{"compound": "BH3 adsorbed on the clean Cu(111) surface", "system": "coverage 1.14 per nm², intact", "method": "vdW-DF2", "shortest B-Cu bond length between adsorbate and surface [angstrom]": 2.29}